Relaxed structures from a DFT study of Fe on B's site in Al7BN8 (Cm)

They can include metastable forms and reference structures, such as a clean host or a free molecule. Learned potentials proposed many of the starting structures, and made any amorphous part.

A periodic cell (Al105B14FeN120, atomic moments summing to 4.6 μB), relaxed in r2SCAN:
240
Lattice="9.7746 -9.1373 5.2844 -9.7746 -9.1373 -5.2844 4.8652 -9.1373 -10.5552" pbc="T T T"
N -1.768 -19.931 -13.223
Al -4.891 -16.707 -13.154
N -1.768 -16.619 -13.223
Al 0.05 -22.866 -13.131
Al 0.05 -13.683 -13.131
N 0.824 -21.343 -12.279
Fe -2.366 -18.275 -12.297
N 0.586 -18.274 -12.268
N -4.247 -15.224 -12.274
N 0.824 -15.206 -12.279
Al -2.404 -15.149 -12.265
N 2.973 -21.326 -10.671
N 2.973 -15.223 -10.671
N -1.923 -12.178 -10.675
Al -4.909 -15.232 -10.556
Al -0.026 -12.182 -10.553
N 3.116 -24.364 -10.531
Al 0.113 -21.323 -10.529
Al 4.868 -21.322 -10.549
Al 0.023 -18.274 -10.491
N 3.107 -18.275 -10.531
N -1.769 -15.232 -10.531
Al 0.113 -15.226 -10.528
Al 4.868 -15.228 -10.549
N 3.116 -12.185 -10.531
Al 4.863 -9.137 -10.547
N -1.845 -18.275 -10.391
N 5.482 -25.907 -9.634
Al 2.476 -22.876 -9.64
N 5.485 -22.819 -9.629
N 0.623 -19.793 -9.616
Al 2.495 -19.775 -9.633
N 5.476 -19.821 -9.629
N 0.623 -16.756 -9.615
Al 2.495 -16.775 -9.633
N -4.294 -16.727 -9.627
Al -2.409 -16.69 -9.571
N 5.476 -16.729 -9.629
N -4.283 -13.735 -9.639
Al -2.402 -13.733 -9.638
N 0.595 -13.677 -9.631
Al 2.476 -13.674 -9.64
N 5.485 -13.731 -9.629
N 0.588 -10.685 -9.636
Al 2.463 -10.696 -9.649
N 5.482 -10.643 -9.634
Al 4.938 -22.846 -7.852
Al -4.821 -13.699 -7.861
Al 0.058 -13.72 -7.852
Al 4.939 -13.704 -7.852
Al -4.819 -10.673 -7.86
Al 4.884 -10.705 -7.87
Al 0.063 -10.648 -7.854
N 3.022 -22.964 -7.797
N 7.907 -22.66 -7.788
N 7.908 -19.91 -7.794
Al 0.065 -19.816 -7.842
Al 4.943 -19.784 -7.848
Al 9.825 -19.805 -7.847
N 3.029 -19.672 -7.789
N 3.029 -16.878 -7.789
Al 4.943 -16.766 -7.848
Al 0.065 -16.735 -7.841
Al 9.825 -16.745 -7.847
N -1.855 -16.602 -7.751
N 7.908 -16.64 -7.793
N 7.907 -13.89 -7.788
N -1.857 -13.831 -7.793
N 3.022 -13.586 -7.797
N -6.737 -10.788 -7.806
N 2.987 -10.808 -7.804
N -1.855 -10.534 -7.798
N 2.987 -7.467 -7.804
N 0.65 -21.325 -6.981
Al 2.49 -21.32 -6.975
N 5.692 -21.314 -7.008
B 7.328 -21.304 -6.998
N 10.417 -21.314 -6.983
N 0.809 -18.275 -7.008
B 2.443 -18.275 -6.99
N 5.53 -18.275 -6.985
Al 7.369 -18.275 -6.972
N 10.579 -18.275 -7.005
N -4.073 -15.228 -7.007
B -2.437 -15.229 -6.976
N 0.65 -15.225 -6.981
Al 2.49 -15.23 -6.975
N 5.692 -15.235 -7.008
B 7.328 -15.246 -6.998
N 10.417 -15.236 -6.983
Al 7.371 -12.263 -6.981
B -7.318 -12.2 -7.012
N -4.231 -12.187 -7.002
Al -2.391 -12.183 -6.982
N 0.801 -12.187 -7.01
B 2.426 -12.185 -7
N 5.528 -12.188 -6.991
N -4.068 -9.137 -7.022
B -2.434 -9.137 -7.001
N 0.654 -9.138 -6.993
Al 2.499 -9.138 -6.976
N 5.44 -9.138 -7.014
N 2.969 -18.275 -5.394
N 12.735 -18.275 -5.384
N -1.915 -15.224 -5.38
N 7.851 -15.234 -5.39
N -6.789 -12.209 -5.445
N 2.964 -12.179 -5.398
N -1.896 -9.137 -5.407
N 2.964 -6.095 -5.398
N 3.129 -21.322 -5.251
Al 5.006 -21.32 -5.25
Al 4.87 -18.275 -5.27
Al -0.014 -15.228 -5.267
N 3.129 -15.228 -5.251
Al 5.006 -15.229 -5.25
Al 9.748 -15.23 -5.269
Al -4.888 -12.185 -5.287
N -1.754 -12.19 -5.256
Al 0.118 -12.189 -5.253
Al 4.866 -12.18 -5.272
N -6.636 -9.138 -5.254
Al -4.75 -9.137 -5.264
Al -0.001 -9.138 -5.278
Al 0.118 -6.086 -5.253
Al 0.121 -18.275 -5.248
N 8.006 -18.275 -5.247
Al 9.88 -18.275 -5.25
N 8.005 -12.181 -5.247
N 3.078 -9.137 -5.227
Al 4.942 -9.137 -5.218
N 0.607 -19.823 -4.352
Al 2.489 -19.831 -4.363
N 5.49 -19.772 -4.353
Al 7.37 -19.764 -4.357
Al -2.395 -16.783 -4.356
N 5.49 -16.777 -4.353
Al 7.37 -16.785 -4.356
N 0.607 -16.727 -4.352
Al 2.489 -16.718 -4.363
N 10.363 -16.727 -4.352
Al 12.238 -16.716 -4.365
N -4.282 -13.679 -4.353
Al -2.398 -13.671 -4.357
N 0.608 -13.732 -4.353
Al 2.488 -13.735 -4.368
N 5.491 -13.677 -4.355
Al 7.372 -13.68 -4.355
Al -7.275 -10.676 -4.428
N -4.241 -10.686 -4.386
Al -2.372 -10.689 -4.379
Al 2.468 -10.635 -4.351
Al -7.275 -7.599 -4.428
N -4.242 -7.588 -4.386
Al -2.371 -7.585 -4.379
Al 2.467 -7.639 -4.351
N 0.608 -4.543 -4.353
Al 2.488 -4.539 -4.368
N 10.369 -13.735 -4.347
N 5.481 -10.685 -4.342
Al 7.365 -10.722 -4.286
N 0.59 -10.64 -4.348
N 0.59 -7.635 -4.349
Al 0.073 -16.763 -2.573
Al 9.838 -16.765 -2.57
Al 4.955 -16.738 -2.576
Al 0.072 -13.693 -2.577
Al 4.953 -13.713 -2.576
Al 9.832 -13.693 -2.568
Al -4.753 -10.7 -2.61
Al 0.058 -10.671 -2.57
Al 4.944 -10.65 -2.562
Al -4.753 -7.574 -2.61
Al 0.059 -7.604 -2.57
Al 4.944 -7.623 -2.562
Al 0.072 -4.582 -2.577
N -1.844 -16.878 -2.514
N 7.92 -16.878 -2.514
N 3.038 -16.624 -2.522
N 3.036 -13.82 -2.529
N -1.843 -13.581 -2.517
N 7.917 -13.581 -2.51
N -1.861 -10.782 -2.517
N 7.919 -10.81 -2.466
N 3.03 -10.533 -2.512
N 3.029 -7.741 -2.512
N -1.86 -7.493 -2.517
N -1.843 -4.693 -2.517
N 3.036 -4.454 -2.529
N 0.662 -18.275 -1.708
Al 2.504 -18.275 -1.705
Al -2.383 -15.23 -1.702
N 0.821 -15.225 -1.737
B 2.457 -15.213 -1.727
N 5.544 -15.224 -1.718
Al 7.384 -15.229 -1.698
N 10.575 -15.225 -1.726
B 12.2 -15.227 -1.715
B -2.425 -12.199 -1.707
N 0.656 -12.181 -1.711
Al 2.496 -12.181 -1.7
N 5.701 -12.184 -1.722
B 7.337 -12.183 -1.692
Al -2.408 -9.137 -1.699
N 0.813 -9.137 -1.731
B 2.445 -9.137 -1.712
N 5.54 -9.137 -1.706
Al 7.382 -9.137 -1.682
B -2.425 -6.076 -1.707
N 0.656 -6.094 -1.711
Al 2.496 -6.094 -1.699
N 0.821 -3.05 -1.737
Al -2.383 -3.044 -1.702
N 2.985 -15.203 -0.16
N 7.86 -12.188 -0.096
N 2.978 -9.137 -0.117
Al 0.126 -15.222 0.019
Al 4.887 -15.227 -0.003
N 8.02 -15.221 0.028
N 3.135 -12.175 0.025
Al 5.012 -12.182 0.032
Al 9.76 -12.185 0.017
Al 0.123 -9.137 0.025
Al 4.878 -9.137 0.011
N 8.018 -9.137 0.042
N 3.135 -6.1 0.026
Al 5.012 -6.093 0.032
Al 0.126 -3.052 0.018
Al 2.502 -13.665 0.914
N 5.493 -13.733 0.931
Al 7.377 -13.741 0.927
Al 2.494 -10.687 0.918
N 5.498 -10.633 0.93
Al 7.38 -10.628 0.928
Al 2.494 -7.588 0.918
N 5.498 -7.641 0.93
Al 2.502 -4.61 0.914
Al 9.848 -10.649 2.711
N 7.93 -10.534 2.77
B 7.344 -9.137 3.57

A periodic cell (Al105B14FeN120, charge +2, atomic moments summing to 2.8 μB), relaxed in r2SCAN:
240
Lattice="9.7746 -9.1373 5.2844 -9.7746 -9.1373 -5.2844 4.8652 -9.1373 -10.5552" pbc="T T T"
N -1.806 -19.877 -13.186
Al -4.868 -16.674 -13.172
Al 0.062 -22.882 -13.138
N -1.796 -16.686 -13.149
Al 0.065 -13.669 -13.136
N 0.818 -21.35 -12.281
Fe -2.315 -18.286 -12.307
N 0.588 -18.279 -12.273
N -4.234 -15.219 -12.271
N 0.82 -15.199 -12.277
Al -2.403 -15.113 -12.239
N 2.968 -21.328 -10.673
N 2.972 -15.221 -10.673
N -1.914 -12.173 -10.679
Al 4.87 -21.322 -10.551
Al -4.907 -15.22 -10.552
Al -0.015 -12.172 -10.553
N 3.125 -24.371 -10.529
Al 0.126 -21.336 -10.526
N -1.861 -18.251 -10.49
Al 0.073 -18.267 -10.5
N 3.103 -18.274 -10.533
N -1.755 -15.216 -10.526
Al 0.129 -15.209 -10.521
N 3.125 -12.179 -10.53
Al 2.471 -10.69 -9.654
N 5.495 -25.913 -9.634
Al 2.482 -22.883 -9.638
N 5.49 -22.82 -9.63
N 0.613 -19.789 -9.623
Al 2.504 -19.776 -9.631
N 5.477 -19.823 -9.632
N 0.619 -16.754 -9.619
Al 2.507 -16.771 -9.63
N -4.275 -16.721 -9.631
N 5.478 -16.729 -9.632
Al -2.406 -16.646 -9.563
N -4.274 -13.732 -9.64
Al -2.394 -13.711 -9.63
N 0.604 -13.666 -9.626
Al 2.484 -13.666 -9.637
N 5.49 -13.732 -9.632
N 0.601 -10.68 -9.631
N 5.492 -10.643 -9.64
Al 4.944 -22.835 -7.855
Al 4.949 -19.782 -7.85
Al 9.833 -19.802 -7.851
Al 4.95 -16.769 -7.85
Al 9.832 -16.749 -7.851
Al -4.817 -13.695 -7.862
Al 4.944 -13.718 -7.857
Al -4.814 -10.674 -7.865
Al 4.906 -10.743 -7.893
Al 0.063 -10.647 -7.855
N 3.032 -22.971 -7.794
N 7.922 -22.671 -7.8
N 7.913 -19.915 -7.796
Al 0.079 -19.812 -7.837
N 3.032 -19.674 -7.792
N 3.034 -16.876 -7.791
Al 0.081 -16.734 -7.835
N -1.84 -16.612 -7.762
N 7.913 -16.64 -7.797
N 7.92 -13.887 -7.803
N -1.848 -13.829 -7.792
Al 0.069 -13.713 -7.848
N 3.033 -13.58 -7.793
N -6.732 -10.791 -7.806
N 3.021 -10.788 -7.801
N -1.852 -10.533 -7.798
N 3.022 -7.49 -7.8
N 0.657 -21.327 -6.986
Al 2.496 -21.322 -6.974
N 5.702 -21.314 -7.008
B 7.332 -21.289 -6.993
N 10.424 -21.308 -6.982
N 0.82 -18.274 -7.009
B 2.451 -18.274 -6.988
N 5.537 -18.276 -6.987
Al 7.375 -18.276 -6.974
N 10.587 -18.275 -7.005
B 7.333 -15.261 -6.997
N -4.064 -15.226 -7.013
B -2.433 -15.216 -6.975
N 0.659 -15.221 -6.982
Al 2.497 -15.229 -6.972
N 5.702 -15.239 -7.009
N 10.424 -15.242 -6.983
Al 7.371 -12.302 -6.973
B -7.316 -12.2 -7.023
N -4.226 -12.185 -7.003
Al -2.387 -12.179 -6.982
N 0.819 -12.179 -7.009
B 2.44 -12.193 -6.989
N 5.54 -12.197 -6.99
N -4.066 -9.137 -7.022
B -2.435 -9.137 -7.006
N 0.653 -9.137 -6.99
Al 2.486 -9.139 -6.982
N 5.608 -9.148 -7.017
N 2.976 -18.275 -5.396
N 12.744 -18.275 -5.388
N -1.907 -15.226 -5.389
N 7.86 -15.237 -5.396
N -6.782 -12.215 -5.437
N 2.975 -12.179 -5.397
N -1.909 -9.136 -5.404
N 2.974 -6.096 -5.398
N 3.136 -21.324 -5.252
Al 5.011 -21.316 -5.25
Al 4.876 -18.274 -5.273
N 8.015 -18.274 -5.251
Al 9.888 -18.274 -5.251
Al -0.006 -15.228 -5.268
Al 5.012 -15.232 -5.251
Al 9.759 -15.238 -5.27
Al -4.882 -12.199 -5.293
N -1.749 -12.188 -5.256
Al 0.125 -12.186 -5.253
Al 4.868 -12.191 -5.271
N 8.017 -12.187 -5.255
N -6.631 -9.142 -5.255
Al -4.746 -9.139 -5.27
Al -0.01 -9.138 -5.277
N 3.118 -9.137 -5.251
Al 0.124 -6.089 -5.255
Al 0.129 -18.274 -5.248
N 3.137 -15.226 -5.25
Al 4.969 -9.134 -5.184
Al -7.28 -10.681 -4.463
Al -7.279 -7.613 -4.454
N 0.614 -19.824 -4.356
Al 2.495 -19.831 -4.367
N 5.496 -19.77 -4.354
Al 7.375 -19.758 -4.358
Al -2.39 -16.785 -4.359
N 5.496 -16.778 -4.354
Al 7.375 -16.789 -4.359
N 0.615 -16.725 -4.354
Al 2.495 -16.719 -4.366
Al 12.246 -16.724 -4.369
N -4.272 -13.684 -4.357
Al -2.389 -13.674 -4.361
N 0.613 -13.729 -4.353
Al 2.49 -13.739 -4.365
N 5.501 -13.678 -4.356
Al 7.38 -13.694 -4.354
N -4.259 -10.691 -4.38
Al -2.373 -10.694 -4.38
N 0.6 -10.634 -4.353
Al 2.476 -10.635 -4.358
N -4.263 -7.586 -4.375
Al -2.373 -7.58 -4.381
N 0.598 -7.64 -4.354
Al 2.475 -7.64 -4.358
N 0.611 -4.545 -4.357
Al 2.49 -4.536 -4.367
N 10.375 -16.73 -4.347
N 10.376 -13.742 -4.345
Al 7.368 -10.754 -4.292
N 5.5 -10.688 -4.349
Al 0.077 -16.766 -2.579
Al 9.837 -16.765 -2.571
Al 4.961 -16.738 -2.58
Al 0.076 -13.694 -2.578
Al 4.958 -13.716 -2.577
Al 9.843 -13.698 -2.566
Al -4.723 -10.707 -2.603
Al 0.067 -10.672 -2.574
Al 4.949 -10.651 -2.559
Al -4.708 -7.571 -2.593
Al 0.066 -7.605 -2.574
Al 4.947 -7.621 -2.557
Al 0.076 -4.583 -2.581
N -1.838 -16.88 -2.517
N 7.923 -16.878 -2.515
N 3.043 -16.623 -2.518
N 3.04 -13.828 -2.523
N -1.84 -13.583 -2.515
N 7.925 -13.58 -2.513
N -1.864 -10.786 -2.52
N 7.933 -10.791 -2.487
N 3.037 -10.534 -2.523
N 3.036 -7.743 -2.523
N -1.867 -7.491 -2.52
N -1.84 -4.692 -2.517
N 3.04 -4.452 -2.529
N 0.669 -18.276 -1.709
Al 2.509 -18.277 -1.718
Al -2.377 -15.236 -1.702
N 0.829 -15.229 -1.738
B 2.456 -15.221 -1.737
N 5.548 -15.226 -1.717
Al 7.387 -15.231 -1.7
N 10.592 -15.232 -1.726
B 12.214 -15.22 -1.704
B -2.417 -12.205 -1.711
N 0.658 -12.182 -1.713
Al 2.499 -12.181 -1.703
N 5.71 -12.184 -1.73
B 7.338 -12.196 -1.695
Al -2.386 -9.141 -1.704
N 0.815 -9.138 -1.735
B 2.45 -9.138 -1.716
N 5.547 -9.137 -1.712
Al 7.388 -9.134 -1.679
B -2.415 -6.069 -1.708
N 0.657 -6.095 -1.715
Al 2.498 -6.096 -1.705
N 0.828 -3.05 -1.741
Al -2.377 -3.04 -1.702
N 2.993 -15.207 -0.139
N 7.867 -12.184 -0.11
N 2.981 -9.139 -0.124
Al 0.131 -15.219 0.013
Al 4.894 -15.215 -0.005
N 8.024 -15.223 0.026
N 3.14 -12.174 0.02
Al 5.018 -12.178 0.029
Al 9.768 -12.184 0.014
Al 0.129 -9.138 0.023
Al 4.882 -9.138 0.008
N 8.027 -9.137 0.038
Al 0.006 -6.092 0.003
N 3.14 -6.106 0.018
Al 5.017 -6.097 0.028
Al 0.13 -3.06 0.009
Al 2.504 -13.657 0.91
N 5.504 -13.729 0.928
Al 7.387 -13.736 0.922
Al 2.497 -10.687 0.914
N 5.504 -10.633 0.926
Al 7.385 -10.627 0.925
Al 2.498 -7.591 0.913
N 5.504 -7.643 0.926
Al 2.505 -4.622 0.905
Al 9.852 -10.649 2.705
N 7.937 -10.533 2.766
B 7.349 -9.138 3.562
Al 9.771 -9.14 5.281

A periodic cell (Al42B5FeN48, charge +3, net moment 2 μB), relaxed in HSE06:
96
Lattice="9.7657 0 0.0055 4.8829 -9.1373 0.0027 -0.0177 0 -10.5579" pbc="T T T"
Al 4.996 -6.074 -10.55
N 12.893 -6.095 -10.535
Al 9.878 -3.063 -10.547
N 8.01 -3.044 -10.537
N 3.121 0 -10.541
Al 5.005 0 -10.549
Al 7.338 -7.618 -9.768
Al 2.455 -1.521 -9.77
Al 12.247 -7.586 -9.68
Al 2.478 -4.618 -9.653
Al 7.362 -4.522 -9.65
Al 7.364 -1.554 -9.682
N 5.481 -7.638 -9.639
N 10.362 -7.586 -9.645
N 10.366 -4.595 -9.626
N 5.484 -4.542 -9.63
N 5.478 -1.551 -9.647
N 10.365 -1.5 -9.635
Al 9.972 -7.59 -7.866
Al 4.882 -7.516 -7.909
Al 4.948 -4.574 -7.865
Al 9.831 -4.563 -7.861
Al 9.764 -1.619 -7.904
Al 5.089 -1.546 -7.868
N 7.957 -7.655 -7.85
N 12.766 -7.487 -7.801
N 3.036 -4.729 -7.799
N 7.917 -4.411 -7.796
N 7.879 -1.65 -7.803
N 3.076 -1.483 -7.85
N 10.405 -9.136 -6.986
N 5.536 -6.093 -6.992
N 10.595 -6.073 -6.994
B 12.218 -6.085 -6.976
N 5.711 -3.064 -6.998
B 7.337 -3.05 -6.978
N 10.42 -3.044 -6.989
N 0.767 0.001 -7.011
Fe 2.536 0.001 -7.015
Al 7.389 0 -6.977
Al 7.353 -5.975 -6.941
Al 2.472 -3.162 -6.944
N 12.737 -6.095 -5.405
N 7.852 -3.044 -5.408
Al 4.863 -6.086 -5.27
N 3.13 -3.053 -5.252
Al 9.746 -3.051 -5.267
N 3.008 -0.003 -5.309
N 8.013 -6.087 -5.25
Al 9.896 -6.081 -5.24
Al 5.013 -3.057 -5.244
Al 0.072 0 -5.158
Al 4.992 -0.001 -5.235
N 7.993 0 -5.247
N 5.494 -4.602 -4.357
N 10.377 -4.535 -4.354
N 5.493 -7.586 -4.348
N 10.376 -7.628 -4.345
Al 12.26 -7.632 -4.342
Al 7.349 -7.487 -4.273
Al 2.491 -4.557 -4.347
Al 7.373 -4.583 -4.345
Al 2.466 -1.653 -4.276
N 10.376 -1.551 -4.344
N 5.494 -1.511 -4.348
Al 7.379 -1.505 -4.344
Al 4.948 -7.62 -2.552
Al 9.851 -7.6 -2.558
Al 4.959 -4.554 -2.575
Al 9.841 -4.584 -2.572
Al 4.968 -1.538 -2.56
N 12.804 -7.748 -2.512
N 7.93 -7.476 -2.492
N 7.921 -4.702 -2.514
N 3.039 -4.437 -2.516
N 3.046 -1.665 -2.495
Al 9.831 -1.517 -2.549
N 7.922 -1.391 -2.514
N 5.717 -6.086 -1.737
B 7.335 -6.061 -1.72
N 10.432 -6.088 -1.709
Al 12.267 -6.091 -1.7
B 2.452 -3.077 -1.722
N 10.6 -3.05 -1.734
N 5.55 -3.049 -1.712
Al 7.385 -3.048 -1.702
N 0.668 0 -1.713
Al 2.504 -0.001 -1.722
N 5.715 0 -1.738
B 7.338 -0.001 -1.729
N 7.866 -6.067 -0.136
N 2.983 -3.073 -0.138
N 7.858 -0.001 -0.133
Al 9.767 -6.079 -0.005
Al 4.884 -3.059 -0.008
Al 9.749 -0.001 -0.006

A periodic cell (Al42B5FeN48, charge +2, net moment 3 μB), relaxed in HSE06:
96
Lattice="9.7657 0 0.0055 4.8829 -9.1373 0.0027 -0.0177 0 -10.5579" pbc="T T T"
Al 4.999 -6.08 -10.545
N 12.893 -6.099 -10.535
Al 9.88 -3.062 -10.546
N 8.01 -3.044 -10.537
N 3.119 -0.006 -10.524
Al 5.003 -0.003 -10.543
Al 7.349 -7.614 -9.729
Al 12.251 -7.589 -9.67
Al 2.482 -4.621 -9.651
N 5.488 -1.554 -9.656
Al 7.368 -1.554 -9.673
Al 2.468 -1.546 -9.738
N 5.483 -7.638 -9.634
N 10.365 -7.587 -9.645
N 10.367 -4.596 -9.626
N 5.482 -4.543 -9.629
Al 7.362 -4.519 -9.644
N 10.364 -1.506 -9.639
N 7.972 -7.558 -7.856
Al 9.932 -7.579 -7.864
Al 4.891 -7.537 -7.891
Al 4.944 -4.582 -7.86
Al 9.828 -4.56 -7.856
N 3.076 -1.599 -7.902
Al 5.028 -1.568 -7.881
Al 9.777 -1.607 -7.895
N 12.763 -7.5 -7.798
N 3.031 -4.756 -7.797
N 7.914 -4.393 -7.791
N 7.881 -1.648 -7.802
N 5.538 -6.092 -6.989
N 10.598 -6.074 -6.993
B 12.221 -6.086 -6.982
Al 7.365 -5.978 -6.952
Al 2.483 -3.159 -6.975
N 5.712 -3.065 -7.002
N 10.419 -3.051 -6.989
B 7.336 -3.048 -6.987
N 0.712 -0.009 -7.019
Fe 2.562 -0.017 -7.037
N 5.484 -0.008 -6.997
Al 7.363 -0.007 -6.982
N 12.743 -6.094 -5.403
N 7.857 -3.038 -5.405
Al 4.872 -6.085 -5.27
N 3.13 -3.047 -5.262
Al 9.753 -3.048 -5.27
Al 4.959 -9.132 -5.179
N 7.902 -9.109 -5.228
Al 9.85 -9.128 -5.228
N 12.868 -9.135 -5.249
N 8.014 -6.077 -5.244
Al 9.896 -6.077 -5.242
Al 5.012 -3.052 -5.25
N 5.495 -4.595 -4.355
Al 2.494 -4.547 -4.359
N 10.38 -4.534 -4.352
N 5.49 -7.584 -4.345
N 10.384 -7.62 -4.34
Al 12.264 -7.63 -4.346
Al 7.359 -7.5 -4.279
Al 7.375 -4.58 -4.348
Al 2.472 -1.625 -4.298
N 5.495 -1.507 -4.348
Al 7.379 -1.501 -4.348
N 10.372 -1.546 -4.347
Al 4.95 -7.621 -2.555
Al 9.85 -7.596 -2.556
Al 4.959 -4.556 -2.576
Al 9.842 -4.58 -2.574
Al 4.966 -1.537 -2.563
Al 9.835 -1.515 -2.555
N 12.804 -7.747 -2.511
N 7.929 -7.467 -2.481
N 7.923 -4.697 -2.514
N 3.039 -4.44 -2.526
N 3.046 -1.66 -2.499
N 7.922 -1.389 -2.514
N 5.552 -9.136 -1.71
Al 7.389 -9.136 -1.702
N 10.597 -9.136 -1.734
N 5.718 -6.086 -1.734
B 7.341 -6.069 -1.713
N 10.436 -6.084 -1.708
Al 12.272 -6.091 -1.7
B 2.457 -3.079 -1.722
N 10.6 -3.05 -1.736
N 5.552 -3.049 -1.716
Al 7.388 -3.046 -1.702
B 7.341 0 -1.725
N 2.983 -3.081 -0.157
N 7.867 -6.065 -0.132
N 7.864 -0.001 -0.132
Al 9.767 -6.08 -0.003
Al 4.884 -3.06 -0.011
Al 9.76 -0.002 0

A periodic cell (Al42B5FeN48, charge +1, net moment 4 μB), relaxed in HSE06:
96
Lattice="9.7657 0 0.0055 4.8829 -9.1373 0.0027 -0.0177 0 -10.5579" pbc="T T T"
Al 5.002 -6.079 -10.546
N 12.896 -6.095 -10.535
Al 9.883 -3.06 -10.543
N 8.012 -3.044 -10.537
N 3.12 0 -10.527
Al 5.003 -0.001 -10.543
Al 7.364 -7.597 -9.719
N 10.382 -7.588 -9.656
Al 12.255 -7.588 -9.669
N 5.496 -1.551 -9.659
Al 7.37 -1.551 -9.673
Al 2.478 -1.541 -9.725
N 5.483 -7.634 -9.641
Al 2.482 -4.618 -9.647
N 10.365 -4.597 -9.624
N 5.483 -4.541 -9.627
Al 7.365 -4.522 -9.644
N 10.364 -1.505 -9.638
Al 9.889 -7.574 -7.882
Al 4.896 -7.543 -7.893
N 7.972 -7.514 -7.925
Al 4.944 -4.581 -7.855
Al 9.826 -4.559 -7.852
N 3.084 -1.623 -7.929
Al 5.007 -1.563 -7.885
Al 9.774 -1.597 -7.89
N 12.763 -7.498 -7.799
N 3.028 -4.755 -7.793
N 7.91 -4.383 -7.789
N 7.874 -1.642 -7.802
N 5.538 -6.091 -6.991
N 10.596 -6.078 -6.999
B 12.218 -6.087 -6.988
Al 7.375 -6 -6.976
Al 2.489 -3.138 -6.978
N 5.711 -3.059 -7.003
B 7.334 -3.049 -6.994
N 10.418 -3.048 -6.989
N 0.657 -0.004 -7.014
Fe 2.554 -0.001 -7.016
N 5.46 0 -6.99
Al 7.345 -0.001 -6.976
N 12.745 -6.096 -5.402
N 7.861 -3.041 -5.405
Al 4.876 -6.089 -5.272
N 8.011 -6.091 -5.253
Al 5.01 -3.051 -5.25
N 3.127 -3.045 -5.256
Al 9.758 -3.049 -5.269
Al 9.893 -6.087 -5.247
Al 0.082 -0.001 -5.183
Al 4.92 0.001 -5.211
N 7.984 0 -5.249
N 7.897 -9.136 -5.143
N 5.498 -4.596 -4.359
Al 7.379 -4.591 -4.36
Al 2.497 -4.546 -4.362
N 10.381 -4.541 -4.355
N 5.488 -7.585 -4.343
N 10.388 -7.622 -4.338
Al 12.263 -7.634 -4.347
Al 7.37 -7.533 -4.281
Al 2.487 -1.602 -4.285
N 10.37 -1.554 -4.339
N 5.504 -1.515 -4.342
Al 7.38 -1.504 -4.349
Al 4.955 -7.62 -2.558
Al 9.848 -7.594 -2.559
Al 4.962 -4.559 -2.58
Al 9.845 -4.579 -2.577
Al 4.964 -1.543 -2.562
Al 9.838 -1.518 -2.554
N 12.807 -7.748 -2.509
N 7.928 -7.457 -2.475
N 7.927 -4.692 -2.525
N 3.045 -4.445 -2.527
N 3.045 -1.68 -2.478
N 7.924 -1.39 -2.511
N 5.717 -6.085 -1.735
B 7.352 -6.071 -1.713
N 10.439 -6.083 -1.71
Al 12.275 -6.089 -1.701
B 2.469 -3.068 -1.715
N 5.556 -3.054 -1.714
N 10.6 -3.052 -1.732
Al 7.392 -3.049 -1.704
N 0.673 0 -1.716
Al 2.512 0 -1.704
N 5.714 0 -1.738
B 7.344 -0.001 -1.724
N 2.984 -3.082 -0.152
N 7.867 -6.057 -0.149
N 7.872 -0.001 -0.134
Al 9.768 -6.083 -0.004
Al 4.885 -3.056 -0.008
Al 0.003 -0.001 -0.006

A periodic cell (Al42B5FeN48, net moment 5 μB), relaxed in HSE06:
96
Lattice="9.7657 0 0.0055 4.8829 -9.1373 0.0027 -0.0177 0 -10.5579" pbc="T T T"
Al -0.006 0 -10.556
Al 5.006 -6.084 -10.54
N 12.9 -6.093 -10.536
Al 9.889 -3.054 -10.537
N 8.017 -3.044 -10.539
N 3.119 0 -10.52
Al 5.004 0 -10.54
Al 7.371 -7.591 -9.7
N 10.392 -7.587 -9.666
Al 12.256 -7.586 -9.665
N 5.508 -1.55 -9.669
Al 7.372 -1.553 -9.668
Al 2.489 -1.547 -9.703
N 5.485 -7.633 -9.632
Al 2.485 -4.618 -9.644
N 10.367 -4.597 -9.625
N 5.485 -4.541 -9.628
Al 7.368 -4.52 -9.641
N 10.368 -1.504 -9.63
Al 4.875 -7.579 -7.87
Al 9.891 -7.573 -7.886
N 8.008 -7.489 -7.939
Al 4.943 -4.587 -7.853
N 3.126 -1.65 -7.941
Al 5.008 -1.566 -7.889
Al 9.759 -1.559 -7.868
N 12.74 -7.482 -7.801
N 3.028 -4.756 -7.793
Al 9.826 -4.551 -7.85
N 7.911 -4.382 -7.79
N 7.857 -1.656 -7.804
N 5.537 -6.1 -6.996
N 10.595 -6.07 -7
B 12.21 -6.09 -7
Al 7.38 -6.013 -6.99
Al 2.496 -3.125 -6.993
N 5.712 -3.068 -7.002
B 7.327 -3.048 -7.003
N 10.42 -3.037 -6.994
N 0.564 0 -7.019
Fe 2.529 0 -7.016
N 5.471 -0.001 -6.99
Al 7.353 -0.001 -6.973
N 12.75 -6.097 -5.398
N 7.867 -3.042 -5.401
Al 4.88 -6.096 -5.276
N 8.007 -6.095 -5.255
Al 9.891 -6.087 -5.251
Al 5.009 -3.051 -5.253
N 3.125 -3.043 -5.258
Al 9.763 -3.042 -5.273
Al 0.058 0 -5.226
Al 4.924 0 -5.207
N 7.957 -0.001 -5.232
N 3.052 -0.001 -5.118
N 5.498 -4.599 -4.359
Al 7.38 -4.593 -4.368
Al 2.497 -4.545 -4.371
N 10.381 -4.539 -4.356
N 5.488 -7.593 -4.347
Al 7.376 -7.553 -4.288
N 10.392 -7.612 -4.333
Al 12.258 -7.633 -4.345
Al 2.492 -1.585 -4.292
N 5.509 -1.525 -4.335
Al 7.376 -1.505 -4.347
N 10.37 -1.544 -4.345
Al 4.957 -7.624 -2.565
Al 9.845 -7.593 -2.562
Al 4.961 -4.562 -2.582
Al 9.844 -4.576 -2.58
Al 4.962 -1.546 -2.564
Al 9.841 -1.514 -2.563
N 12.808 -7.748 -2.503
N 7.925 -7.455 -2.47
N 7.926 -4.689 -2.529
N 3.044 -4.45 -2.532
N 3.042 -1.683 -2.474
N 7.927 -1.391 -2.505
N 5.715 -6.087 -1.735
B 7.353 -6.077 -1.711
N 10.437 -6.079 -1.712
Al 12.275 -6.09 -1.699
B 2.47 -3.062 -1.714
N 5.554 -3.057 -1.713
Al 7.392 -3.049 -1.702
N 10.598 -3.05 -1.732
N 0.673 0 -1.714
Al 2.512 0 -1.697
N 5.712 0 -1.739
B 7.348 -0.001 -1.719
N 7.868 -6.054 -0.153
N 2.984 -3.084 -0.157
N 7.882 -0.001 -0.132
Al 9.769 -6.085 -0.002
Al 4.885 -3.054 -0.004
